Calculated properties

* Na(H3PO4)(H2PO4) in P21/c, (10-2) surface, ending in H over H and O, from the bulk band edges: r²SCAN ionization energy 8.24 eV
* Yb$_{2}$O$_{2}$(CN$_{2}$) in P-3m1, (10-10) surface, outermost layer a half layer of CN$_{2}$, subsurface YbO, from the bulk band edges: r²SCAN ionization energy 5.56 eV
* Ba$_{2}$AgTeO$_{6}$(101) slab in I4/m, outermost layer Ag, subsurface O, from the bulk band edges: r²SCAN ionization energy 4.19 eV
* Na$_{2}$Cu$_{2}$ZrS$_{4}$(010) slab in C2/m, outermost layer Na$_{2}$Cu$_{2}$ZrS$_{4}$, subsurface Na$_{2}$Cu$_{2}$ZrS$_{4}$, from the bulk band edges: HSE06 ionization energy 4.19 eV
* CsK2Sc(PO4)2 in P-3m1, (01-11) surface, ending in half a plane of CsO2 over K, from the bulk band edges: r²SCAN ionization energy 5.65 eV
* K$_{3}$AuSn$_{4}$(010) slab in Pmmn, outermost layer K, subsurface Sn, from the bulk band edges: HSE06 (remark: The ionisation energy lies outside the usual range, so it may be wrong) ionization energy 1.87 eV
* Ti3Pt4Bi2Sb2 in I-42m, (101) surface, ending in half a plane of Bi over Pt, from the bulk band edges: r²SCAN ionization energy 4.52 eV
* yavapaiite-type BaGe(PO4)2 in C2/m, (11-2) surface, ending in O over O and 2 O, from the bulk band edges: r²SCAN ionization energy 8.07 eV
* Li2TeO3 in C2/c, (001) surface, ending in Te over O, from the bulk band edges: HSE06 ionization energy 6.20 eV
* ordered Ba$_{0.75}$Sr$_{0.25}$MoO$_{4}$(01-1) slab in P1, outermost layer BaSr, subsurface 2 O, from the bulk band edges: r²SCAN ionization energy 6.15 eV
* PaCl$_{4}$(100) slab in I4$_{1}$/amd, outermost layer Cl, subsurface PaCl$_{2}$, from the bulk band edges: r²SCAN+rVV10 ionization energy 6.33 eV
* SbS$_{2}$(310) slab in C2/m, outermost layer S, subsurface Sb, from the bulk band edges: r²SCAN+rVV10 ionization energy 5.45 eV
* SrNi$_{2}$F$_{6}$(10-10) slab in P-31m, outermost layer Ni, subsurface 2 F, from the bulk band edges: r²SCAN+U ionization energy 7.71 eV
* ZnN$_{4}$H$_{8}$Te(001) slab in P2$_{1}$, outermost layer H, subsurface H (out of HTe), NH (out of N$_{2}$H$_{3}$), N, a half layer of H, NH$_{2}$ (out of N$_{2}$H$_{3}$), H, Te (out of HTe) and Zn, from the bulk band edges: r²SCAN+rVV10 ionization energy 4.35 eV
* antifluorite Rb$_{2}$S(331) slab in Fm-3m, outermost layer Rb, subsurface S, from the bulk band edges: HSE06 ionization energy 3.87 eV
* Au$_{3}$SnP$_{7}$(100) slab in P2$_{1}$/m, outermost layer Au$_{2}$Sn, subsurface 2 P, from the bulk band edges: HSE06 ionization energy 4.98 eV